Calculated properties

We ran r2SCAN+rVV10 on intermetallic LaMg3Bi3 (R-3, no. 148) and found that its mean net atomic charge of La from Bader analysis is 1.57 e, its mean net atomic charge of Mg from Bader analysis is 1.51 e and its mean net atomic charge of Bi from Bader analysis is -2.04 e.
We ran r2SCAN+U on lithium uranium oxide (Li2UO3) (Cmmm, no. 65) and found that its mean net atomic charge of Li from Bader analysis is 0.90 e, its mean net atomic charge of U from Bader analysis is 2.51 e and its mean net atomic charge of O from Bader analysis is -1.44 e.
We ran r²SCAN on zirconium selenide (Zr2Se) (P4/nmm, no. 129) and found that its mean net atomic charge of Zr from Bader analysis is 0.66 e and its mean net atomic charge of Se from Bader analysis is -1.31 e.
We ran r²SCAN on lanthanum lutetium nickel silicide (LaLuNi2Si4) (Amm2, no. 38) and found that its mean net atomic charge of La from Bader analysis is 1.44 e, its mean net atomic charge of Lu from Bader analysis is 1.69 e, its mean net atomic charge of Ni from Bader analysis is -0.90 e and its mean net atomic charge of Si from Bader analysis is -0.33 e.
When rubidium sodium bismuth oxide (RbNa6BiO6) (R-3m, no. 166) is calculated with r²SCAN, the mean net atomic charge of Rb from Bader analysis is 0.81 e, the mean net atomic charge of Na from Bader analysis is 0.84 e, the mean net atomic charge of Bi from Bader analysis is 2.46 e and the mean net atomic charge of O from Bader analysis is -1.38 e.
When niobium selenide (Nb5Se8) (C2/m, no. 12) is calculated with r²SCAN, the mean net atomic charge of Nb from Bader analysis is 1.42 e and the mean net atomic charge of Se from Bader analysis is -0.89 e.
When rubidium copper gold hydride (Rb2CuAuH6) (I4/mmm, no. 139) is calculated with r²SCAN, the mean net atomic charge of Rb from Bader analysis is 0.82 e, the mean net atomic charge of Cu from Bader analysis is 0.23 e, the mean net atomic charge of Au from Bader analysis is 0.00 e and the mean net atomic charge of H from Bader analysis is -0.31 e.
When CsBi(SeO4)2 (R-3, no. 148) is calculated with r²SCAN, the mean net atomic charge of Cs from Bader analysis is 0.92 e, the mean net atomic charge of Bi from Bader analysis is 2.17 e, the mean net atomic charge of Se from Bader analysis is 2.96 e and the mean net atomic charge of O from Bader analysis is -1.13 e.
We ran r²SCAN on intermetallic Ag8AlSn2 (P-1, no. 2) and found that its mean net atomic charge of Ag from Bader analysis is -0.16 e, its mean net atomic charge of Al from Bader analysis is 0.86 e and its mean net atomic charge of Sn from Bader analysis is 0.19 e.
When Ra2Ca2Sb2O (I4/mmm, no. 139) is calculated with r2SCAN+rVV10, the mean net atomic charge of Ra from Bader analysis is 1.31 e, the mean net atomic charge of Ca from Bader analysis is 1.43 e, the mean net atomic charge of Sb from Bader analysis is -1.97 e and the mean net atomic charge of O from Bader analysis is -1.55 e.
When C13H8O3S (C2/c, no. 15) is calculated with r2SCAN+rVV10, the mean net atomic charge of C from Bader analysis is 0.03 e, the mean net atomic charge of H from Bader analysis is 0.10 e, the mean net atomic charge of O from Bader analysis is -1.29 e and the mean net atomic charge of S from Bader analysis is 2.66 e.
When sodium protactinium titanium sulfide (Na2PaTi2S6) (C2/m, no. 12) is calculated with r²SCAN, the mean net atomic charge of Na from Bader analysis is 0.87 e, the mean net atomic charge of Pa from Bader analysis is 2.27 e, the mean net atomic charge of Ti from Bader analysis is 1.67 e and the mean net atomic charge of S from Bader analysis is -1.22 e.
We ran r²SCAN on Ca2YPt (Amm2) and found that its mean net atomic charge of Ca from Bader analysis is 1.00 e, its mean net atomic charge of Y from Bader analysis is 0.52 e and its mean net atomic charge of Pt from Bader analysis is -2.53 e.
We ran r²SCAN on Ba2Ag6Zn3 (P-62m) and found that its mean net atomic charge of Ba from Bader analysis is 1.25 e, its mean net atomic charge of Ag from Bader analysis is -0.37 e and its mean net atomic charge of Zn from Bader analysis is -0.10 e.
When EuCl3·6H2O (P2/c, no. 13) is calculated with r2SCAN+rVV10, the mean net atomic charge of Eu from Bader analysis is 2.23 e, the mean net atomic charge of O from Bader analysis is -1.24 e, the mean net atomic charge of H from Bader analysis is 0.62 e and the mean net atomic charge of Cl from Bader analysis is -0.73 e.
When Cu3PS4 (I-42m, no. 121) is calculated with r²SCAN, the mean net atomic charge of Cu from Bader analysis is 0.56 e, the mean net atomic charge of P from Bader analysis is 1.22 e and the mean net atomic charge of S from Bader analysis is -0.72 e.
We ran r²SCAN on intermetallic Ti3Ni2 (Pmmm, no. 47) and found that its mean net atomic charge of Ti from Bader analysis is 0.90 e and its mean net atomic charge of Ni from Bader analysis is -1.35 e.
We ran r²SCAN on YbSiO3 (Pm-3m, no. 221) and found that its mean net atomic charge of Yb from Bader analysis is 1.61 e, its mean net atomic charge of Si from Bader analysis is 3.33 e and its mean net atomic charge of O from Bader analysis is -1.65 e.
When CsPbPS4 (Pnma, no. 62) is calculated with r2SCAN+rVV10, the mean net atomic charge of Cs from Bader analysis is 0.84 e, the mean net atomic charge of Pb from Bader analysis is 1.16 e, the mean net atomic charge of P from Bader analysis is 1.61 e and the mean net atomic charge of S from Bader analysis is -0.90 e.
When Na6Ge2Se7 (C2/c, no. 15) is calculated with r2SCAN+rVV10, the mean net atomic charge of Na from Bader analysis is 0.86 e, the mean net atomic charge of Ge from Bader analysis is 1.05 e and the mean net atomic charge of Se from Bader analysis is -1.03 e.
When MgTe (I4/m) is calculated with r2SCAN+rVV10, the mean net atomic charge of Mg from Bader analysis is 1.61 e and the mean net atomic charge of Te from Bader analysis is -1.61 e.
We ran r2SCAN+rVV10 on intermetallic HfZrBi4 (I422, no. 97) and found that its mean net atomic charge of Hf from Bader analysis is 1.16 e, its mean net atomic charge of Zr from Bader analysis is 1.15 e and its mean net atomic charge of Bi from Bader analysis is -0.58 e.
When KYI4 (C2/m) is calculated with r2SCAN+rVV10, the mean net atomic charge of K from Bader analysis is 0.83 e, the mean net atomic charge of Y from Bader analysis is 1.99 e and the mean net atomic charge of I from Bader analysis is -0.70 e.
When rubidium sodium osmium oxide (RbNaOs2O8) (C2/m, no. 12) is calculated with r²SCAN, the mean net atomic charge of Rb from Bader analysis is 0.91 e, the mean net atomic charge of Na from Bader analysis is 0.91 e, the mean net atomic charge of Os from Bader analysis is 2.60 e and the mean net atomic charge of O from Bader analysis is -0.88 e.